Calculated properties

## Ag3VSeS3 (space group R3m)
r2SCAN+rVV10 results
energy spacing of the two uppermost valence bands: 0.00 eV

## KNaHgS2 (space group Cmme)
r2SCAN+rVV10 results
energy spacing of the two uppermost valence bands: 0.05 eV

## Ba3P6O6N8 (space group P-3)
DFT-r2SCAN results
energy spacing of the two uppermost valence bands: 0.78 eV

## ordered K1.5Na0.5BeH4 (space group P-3m1, #164)
DFT-r2SCAN results
energy spacing of the two uppermost valence bands: 0.57 eV

## Bi2O2S (space group I4/mmm, #139)
DFT-r2SCAN results
energy spacing of the two uppermost valence bands: 0.04 eV

## Ba2MgZrS5 (space group Cmc21)
r2SCAN+rVV10 results
energy spacing of the two uppermost valence bands: 0.04 eV

## Ba2OTe (space group P4/nmm, #129)
r2SCAN+rVV10 results
energy spacing of the two uppermost valence bands: 0.00 eV

## K4Nd3TbSe8 (space group R-3m, #166)
r2SCAN+rVV10 results
energy spacing of the two uppermost valence bands: 0.00 eV

## SrIr2P2 (space group P3221, #154)
DFT-r2SCAN results
energy spacing of the two uppermost valence bands: 0.26 eV

## CdAsO2F (space group P21/m, #11)
DFT-r2SCAN results
energy spacing of the two uppermost valence bands: 1.23 eV

## Na2CdSi2O6 (space group Pmn21, #31)
DFT-r2SCAN results
energy spacing of the two uppermost valence bands: 0.00 eV

## K2YSbTe4 (space group P2/m, #10)
r2SCAN+rVV10 results
energy spacing of the two uppermost valence bands: 0.27 eV